Computed values

crystal  symmetry  case  functional  remark  result
amorphous In-Ga-Zn oxide (In:Ga:Zn = 10:1:1)  -  In atom (bonded to 5 O; 2.95 Å from the defect) at interstitial H (charge +1; as a hydroxyl; nearest metals Zn at 2.5 Å, In at 2.8 Å, In at 2.9 Å, In at 2.9 Å and In at 3.0 Å)  r²SCAN  such values missed their lab check, which had only other elements; a learned potential made the glass  quadrupole coupling C_Q of ¹¹⁵In -210 MHz; field-gradient asymmetry η 0.57
decomposition of SiF3CH3* into SiF2CH3* and F* over Ni/Si-terminated NiSi(010) (lattice constants ordered b < a < c)  -  -  RPBE//rev-vdW-DF2  not checked against measurements  reaction energy (each species adsorbed separately) -0.31 eV
Ru(0001) with one hcp-bound O atom per four top-layer Ru atoms (2×2 periodicity)  -  surface Ru atom (bonded to 9 Ru, and to O of the adsorbate; 1.2 Å below the adsorbate-free surface's top heavy atom) beside intact adsorbed BuPO3H2, adsorbate coverage of 0.57 per nm²  PBEsol ΔSCF on r2SCAN+rVV10 geometries  its lab check passed, but had no case like this  core-level Ru 3d5/2 binding energy (from the Fermi level, calibrated to one measured line) 279.85 eV; core-level Ru 3d5/2 binding-energy shift (relative to the substrate's own line) -0.14 eV
a 6-atom Au cluster on monolayer MoTe2  -  lowest flat-lying form  r2SCAN+rVV10  the flat form isn't level  shortest Au-Au distance within the cluster 2.62 Å; shortest distance to a surface Te atom 2.72 Å; net Bader charge on the cluster -0.59 e; net Hirshfeld spin moment on the cluster 0.0 μB; adhesion energy against the free cluster frozen in this shape (positive if bound) 3.24 eV
polar orthorhombic (Pca21) HfO2 with Ba on 3.12% of the cation sites and W on 3.12% of the cation sites  -  stress-free, one quasi-random Hf30BaWO64 cell, uniform polarization reversal with the polar and spacer layers swapping roles  PBEsol  the same calculation in r2SCAN+rVV10 missed its lab check; real films switch at far lower fields  intrinsic coercive field from the path's steepest slope (forward) 12.8 MV/cm; intrinsic coercive field from the path's steepest slope (backward) 11.3 MV/cm
gas-phase dissociation SeH(hmds)⁺ → SeH + hmds⁺ (rearranged)  -  hmds: bis(trimethylsilyl)amido  ωB97M-V//ωB97X-D3(BJ)  not checked against measurements  dissociation energy at 0 K 0.73 eV
(101)-oriented α-cristobalite SiO2 with a single-silanol surface concentration of 4.9 × 10¹⁴ cm⁻²  -  N atom (in C5H12CuNO; bonded to 3 C and Cu) of the adsorbed product of the step O-H* + Cu(dmap)2 → O-Cu(dmap)* + Hdmap (dmap = 1-dimethylamino-2-propoxo), adsorbate coverage of 0.61 per nm²  HSE06 ΔSCF on r2SCAN+rVV10 geometries  its lab check passed, but had no case like this; the product may have lower forms  core-level N 1s binding energy (from the vacuum level of the adsorbate-free surface, calibrated to one measured line) 406.39 eV
niobium metal  Im-3m  stretched along [111], otherwise unconstrained  r²SCAN  -  true tensile stress (at 1% tensile strain) 0.40 GPa; true tensile stress (at 2.5% tensile strain) 1.16 GPa; true tensile stress (at 3.8% tensile strain) 1.59 GPa; true tensile stress (at 4.4% tensile strain) 1.69 GPa; true tensile stress (at 5% tensile strain) 1.73 GPa; true tensile stress (at 7.5% tensile strain) 3.40 GPa
BaZrO3 (perovskite, 8 f.u.) with H interstitial (×2) and Ba vacancy (×1) defects  -  most favourable arrangement found, vanishing stress tensor, Pmm2, pseudocubic setting a ≤ b ≤ c, single domain at 0 K, mechanically clamped  LDA  not checked against measurements  permittivity between fields of ±1 MV/cm (along a) 42.2; polarization induced by 1 MV/cm (along a) 3.65 μC/cm²; energy density stored at 1 MV/cm (along a) 1.81 J/cm³
reaction Sc(Me-amd)3(g) + SiH2Cl2(g) → ScSi(s) + 3 CH3NC(CH3)NCH2(g) + 3/2 H2(g) + 2 HCl(g)  -  Me-amd: N,N'-dimethylacetamidinate  ωB97M(2) with measured sublimation enthalpies and rev-vdW-DF2's formation energy of the solid  the same calculation in ωB97M-V missed its lab check  reaction enthalpy at 298 K 8.00 eV
c-Ge (Fd-3m) at a substitutional Zn doping level of 6.8×10²⁰ cm⁻³ (atomic fraction 1.56%)  -  neutral dopants on a regular lattice, r2SCAN cell of the dopant-free crystal, SOC off, L valley used for the CBM  TASK on r2SCAN geometries  not checked against measurements  dopant scattering potential for holes (rms matrix element times cell volume, between states 0.55 Å⁻¹ apart and 0.38 eV from the band edge) 140 eV Å³
Al2O3/Al0.25Ga0.75N(0001) with N_O near the interface  -  2.8 Å deep in a-Al2O3 on Ga-face Al0.25Ga0.75N (0001), interface 1, 4 Al neighbours  TASK  one site in one model; a metastable level in HSE06; includes a wider rearrangement of the stack; its depth differs with its charge; the same calculation in HSE06 missed its lab check  transition level above valence band of Al0.25Ga0.75N (+1/0) 1.26 eV
Al(CH3CH(CH2)CH3)F surface species on NiAl(100) cut so that Al forms the outermost layer  -  -  rev-vdW-DF2  this method missed its lab check  formation energy (against Al(s), CH4(g), HF(g) and H2(g)) -0.51 eV
H penetration into Ti(0001)  -  hydrogen at 1.9 atoms per nm², moving from its lowest energy minimum at depths up to 2.15 Å to its lowest at depths of 2.15 to 4.3 Å  rev-vdW-DF2  this method missed its lab check; magnetic, but relaxed without spin  overall barrier (without zero-point energy) 0.44 eV; zero-point correction to the barrier -0.01 eV; rate prefactor (300 °C) 9.9e+12 s⁻¹
the aqueous cleavage of the Ge-Ge bond of Ge(GeH3)(OH)2-GeH3 (a cluster model of germanium) by HF  -  no further explicit waters, etchant at 1 mol/L, direct path with no adduct  B3LYP-D4/C-PCM  this method missed its lab check; ωB97M-V's barriers for Ge and SiGe are far above those from measured etch rates  Gibbs energy rise at 25 °C (between the two points that set ωB97M-V's barrier) 185.0 kJ/mol
elementary step CH3CHCH3* → CH3CHCH2* + H* on the Al/Cu-terminated θ-CuAl2(101) surface  -  -  RPBE//rev-vdW-DF2  not checked against measurements  reaction energy (each species adsorbed separately) 0.80 eV
added La atom in a-Ir45Ta55  -  largest-void insertion with ionic relaxation, mean of the per-site values  RPBE on r2SCAN geometries  not checked against measurements; a learned potential made the glass  solution energy (against bulk La) 1.87 eV
dissociation of adsorbed HCOOH to adsorbed COOH and H on Ir(111) with 3.1 preadsorbed acetylacetonate ligands per nm²  -  1.61 nm² cell, acac: acetylacetonate  harmonic transition-state theory on rev-vdW-DF2  this method missed its lab check on clean surfaces' barriers; the layer rearranges into a lower form than its reference; the layer has a lower arrangement that the search missed; counts from the reactant's rearranged layer; the top may be too high, as its layer is in a higher form than the reactant's; the search may have missed a lower arrangement of the layer  log10 of the forward rate constant in s⁻¹ (200 °C) 5.1; log10 of the forward rate constant in s⁻¹ (300 °C) 6.2; log10 of the forward rate constant in s⁻¹ (400 °C) 6.9
aqueous half-reaction [TiOCl3(OH)]²⁻ + H2O + H⁺ + e⁻ ⇌ [TiCl3(OH)2(H2O)]²⁻  -  -  ωB97M-V/SMD//B3LYP-D4 with no outer waters  this method missed its lab check; the method's mean absolute error on like measurements is 0.49 V  standard reduction potential vs SHE -0.18 V
single Mn adatom on monolayer MoS2 under 3% of biaxial tension  -  -  r2SCAN+rVV10  may depend on the cell and k-mesh; functionals disagree on its spin  distance to the nearest S atom (at the easiest hop's saddle) 2.48 Å; height above the clean surface's outermost atom (at the easiest hop's saddle) 1.80 Å; Bader charge (at the easiest hop's saddle) 0.81 e; magnitude of its Hirshfeld spin moment (at the easiest hop's saddle) 5.48 μB
gaseous ReCl3  -  name: rhenium trichloride  G0W0@ωB97X-D3(BJ)//ωB97X-D3(BJ)  not checked against measurements  binding energy of occupied level 13 (counted from the highest, with levels of like energy grouped) 14.3 eV; binding energy of occupied level 14 (counted from the highest, with levels of like energy grouped) 14.6 eV; binding energy of occupied level 15 (counted from the highest, with levels of like energy grouped) 15.1 eV; binding energy of occupied level 16 (counted from the highest, with levels of like energy grouped) 25.0 eV; binding energy of occupied level 17 (counted from the highest, with levels of like energy grouped) 25.4 eV
iridium monosilicide  Pnma  magnesium-on-silicon substitution (Mg_Si)  RPBE on r2SCAN geometries  not checked against measurements  solution energy (against bulk Mg and bulk Si) 1.49 eV
gaseous HfHCl3  -  name: trichlorohydridohafnium  G0W0@ωB97X-D3(BJ)//ωB97X-D3(BJ)  not checked against measurements  binding energy of occupied level 7 (counted from the highest, with levels of like energy grouped) 25.1 eV
Ir-Al compound IrAl  Pm-3m  random substitution of iridium by fluorine, c = 6.1/100 per lattice site, or 12% relative to Ir sites only  LDA on PBEsol geometries  many defects may have changed form on relaxing; not fully relaxed  density of states at the Fermi level 0.18 states/(eV atom)
gallium(III) phosphide  -  vacancy–silicon defect pair (Vac_Ga–Si_Ga), charge 0, spin 1, about Cs symmetry, nucleus: P with 1 Si at 2.23 Å and 2 Ga at 2.38 Å, 3.69 Å from the atom with the most spin  r2SCAN on HSE06 geometries  -  net spin on the atom (in its Voronoi cell) 0.070 electrons
reactant complex of the gas-phase abstraction Rh(EtCp)(CO)2 + H → Rh(cyclo[C(CHCH3)CHCHCHCH])(CO)2 + H2  -  doublet state  ωB97X-D3(BJ)  -  entropy at 298 K and 1 bar relative to the separated reactants -88.2 J/(mol K); Rh-H distance (additional bond between the two reactants) 1.56 Å; Rh-H Mayer bond order (additional bond between the two reactants) 0.84; total Hirshfeld charge on the first reactant's atoms 0.08 e; net spin population on the first reactant's atoms 1.00
cyclo-CH2CH2CH2CH2CH2CH2 adsorbed on Pt(111)  -  -  r2SCAN+rVV10//rev-vdW-DF2  the same calculation in rev-vdW-DF2 missed its lab check  adsorption energy (negative if bound) -0.94 eV; formation energy (against CH4(g) and H2(g)) 3.40 eV
wurtzite GaN  P63mc  Mn on Ga's site next to a vacancy of N, charge +3, spin 2, about Cs symmetry, nucleus: Ga with 4 N at 1.94 to 1.97 Å, 3.34 Å from the atom with the most spin  HSE06  the isotropic part lacks core polarization  isotropic ⁶⁹Ga hyperfine coupling a 19.1 MHz; axial ⁶⁹Ga hyperfine coupling b (A∥ = a + 2b) 1.06 MHz
gas-phase protonolysis Ta(N(CH3)2)5 + N2H4 → Ta(N(CH3)2)4(NH2NH) + HN(CH3)2  -  -  PW6B95-D3(BJ)//ωB97X-D3(BJ)  the same calculation in ωB97M-V missed its lab check on transition metals' reaction enthalpies  reaction enthalpy at 298 K -16.5 kJ/mol
gaseous InMe(NHMe)  -  name: methyl(methylamido)indium  G0W0@ωB97X-D3(BJ)//ωB97X-D3(BJ)  not checked against measurements  binding energy of occupied level 13 (counted from the highest, with levels of like energy grouped) 20.9 eV; binding energy of occupied level 14 (counted from the highest, with levels of like energy grouped) 21.7 eV; binding energy of occupied level 15 (counted from the highest, with levels of like energy grouped) 23.9 eV; binding energy of occupied level 16 (counted from the highest, with levels of like energy grouped) 26.3 eV
a-Ga-Zn-O (cation ratio Ga:Zn = 1:1)  -  O atom (bonded to 4 Zn; 3.30 Å from the defect) at interstitial H (charge -1; as H on metal; nearest metals Ga at 1.6 Å, Ga at 2.5 Å, Zn at 2.7 Å, Ga at 2.8 Å and Zn at 3.0 Å)  r²SCAN  such values missed their lab check; a learned potential made the glass; usually not the lowest form at this charge; includes a lasting rearrangement of the glass  quadrupole coupling C_Q of ¹⁷O 1.66 MHz; field-gradient asymmetry η 0.86
cubic SrTiO3  Pm-3m  vanadium (V, which isn't a vacancy) on Sr's site  HSE06  this method missed its lab check  highest stable charge 3 e; lowest stable charge 0.00 e